DFT results

r2SCAN+rVV10 shifted to the HSE06 gap predicts that C9H16N2O4S (P21) has an onset of direct absorption at 1 per μm of 6.46 eV, a computed onset above band gap of 0.20 eV, an onset of direct absorption at 10 per μm of 7.14 eV, a direct absorption at 589 nm of 0.00 per μm and an efficiency of an ideal solar cell 0.5 μm thick by direct absorption of 0.0 %.

r²SCAN predicts that Ba₂Pd₆ZnAs (#12) has an electrons per atom (filled shells, Ba 5p) of 6.0, a band centre from the Fermi level (filled shells, Ba 5p) of -13.48 eV, an electrons per atom (filled shells, Pd 4d) of 9.5, a band centre from the Fermi level (filled shells, Pd 4d) of -2.64 eV, an electrons per atom (filled shells, Zn 3d) of 10 and a band centre from the Fermi level (filled shells, Zn 3d) of -7.03 eV.

r2SCAN with spin–orbit coupling gives CsTlSiSe₂S (#12) a valence spin splitting of 0.00 meV, a valence spin splitting coefficient α of 0.00 eV Å, a conduction spin splitting of 0.00 meV and a conduction spin splitting coefficient α of 0.00 eV Å.

r²SCAN predicts that Ba₂Y₃Sn₄ (#14) has a magnetisation of 0.035 T and a spin polarisation at Fermi level of -15 %.

r2SCAN+U predicts that Cs₃LiPu₂Br₉ (#164) has a mean Bader charge (Cs) of 0.88 e, a mean Bader charge (Li) of 0.92 e, a mean Bader charge (Pu) of 1.72 e and a mean Bader charge (Br) of -0.78 e.

r²SCAN gives PdPtAgIn (#47) an elastic constant (C44) of 62.1 GPa, an elastic constant (C55) of 73.3 GPa and an elastic constant (C66) of 76.1 GPa.

r2SCAN+rVV10 predicts that C₁₈H₂₂N₄O₆ (#2) has a gap slope with pressure of -120 meV/GPa, a computed gap slope with log volume of 1.64 eV, a computed least direct gap slope with log volume of 1.36 eV and a hydrostatic bulk modulus of 13.6 GPa.

r²SCAN gives Cu₆TiMoSe₈ (#111) a volume of 21.9 Å³ per atom.

r²SCAN predicts that Sc₂RhPd (#123) has a states at the Fermi level per eV per atom of its element (Sc 3d) of 0.47, a states at the Fermi level per eV per atom of its element (Rh 4d) of 0.40 and a states at the Fermi level per eV per atom of its element (Pd 4d) of 0.18.

r²SCAN gives YAuSe2 (Pc) an energy above hull of 104 meV/atom, a cohesive energy of 4.45 eV/atom, a density of 7.80 g/cm³ and a formation energy with spin-orbit coupling of -1.297 eV/atom.

r2SCAN+rVV10 shifted to the HSE06 gap predicts that Hg₂O(NO₃) (#14) has a computed onset above band gap of 0.42 eV, an onset of direct absorption at 10 per μm of 3.26 eV, a direct absorption at 589 nm of 0.00 per μm and an efficiency of an ideal solar cell 0.5 μm thick by direct absorption of 4.2 %.

HSE predicts that AcMgGeBr (R-3m) has a computed band gap of 1.36 eV.